First-principles data

* ZrMnPd$_6$ (space group Fm$\bar{3}$m): r2SCAN meta-GGA density ρ 10.50 g/cm3, energy above the convex hull of competing phases 26 meV per atom, atomisation energy per atom 4.78 eV atom⁻¹, density of states at the Fermi energy 0.61 per eV per atom
* Sr$_3$Co(CN)$_3$ (space group P6$_3$/m): r2SCAN meta-GGA density ρ 3.78 g/cm3, energy above the convex hull of competing phases -94 meV per atom, atomisation energy per atom 5.47 eV atom⁻¹